1. monoclinic ordered Ga₀.₂Al₀.₈P (Cm, monoclinic): PET-OMAD-S+D3(BJ) (machine-learned potential) elastic Debye temperature θD 481.2 K
2. orthorhombic ordered AlP₀.₇₅As₀.₂₅ (Amm2, orthorhombic), lattice fixed to that of Ga₄P₃As: LDA mh* (harmonic average over directions) 0.303 m_e
3. tetragonal ScGa₂AlO₆ (P4/mmm, tetragonal), external pressure of 9 GPa: PBEsol atomic volume 10.7 A^3/atom
4. cubic ordered AlAs₀.₅Sb₀.₅ (F4̄3m, cubic), (001) in-plane biaxial strain of -1%: MACE-MPA-0 (machine-learned potential) atomic volume 26.1 A^3/atom
5. tetragonal CsKNO₈I (I4̄m2, tetragonal), uniaxially strained by -1.2% along [110]: PBE unit cell dimension a 5.826 Å, c lattice constant 13.80 Å, theoretical density 3.128 g cm⁻³, average nearest-neighbor distance 1.818 Å, distance from cesium to the closest atom in its first coordination shell 3.223 Å, maximum first-shell Cs–neighbour separation r_max 3.431 Å
6. YScInN3 (P3m1): HSE06 calculated min. direct gap 3.197 eV
7. cubic ordered SrZr₀.₅Ti₀.₅O₃ (Fm3̄m, cubic), (111) in-plane biaxial strain of -1%: r2SCAN (remark: doubtful) mh* (harmonic average over directions) 1.228 m_e
8. tetragonal K₃TaO₈ (I4̄2m, tetragonal), (001) in-plane biaxial strain of -1.6%: PBEsol (remark: doubtful) mh* (harmonic average over directions) 3.498 m_e
9. tetragonal MgCu₂SnTe₄ (I4̄, tetragonal), lattice fixed to that of MgCu₂GeTe₄: PBEsol average nearest-neighbor distance 2.569 Å, average Sn-site bond length (4 nearest neighbors) 2.776 Å
10. tetragonal TiTaCo₆ (P4/mmm, tetragonal), (100) in-plane biaxial strain of +1.5%: LDA electronic density of states near the Fermi level (within about 0.2 eV) 1.333 states/eV per atom, maximum local spin moment 0.021 μB
11. B4 ZnO, uniaxially strained by -0.8% along [11̄00]: r2SCAN+D3(BJ)-ATM ΔE vs. the undeformed cell 0.272 meV/atom, stress along the uniaxial loading direction (positive for tension) -0.920 GPa
12. rhombohedral TaVCN (R3m, rhombohedral): r2SCAN calculated bandgap energy 0.00 eV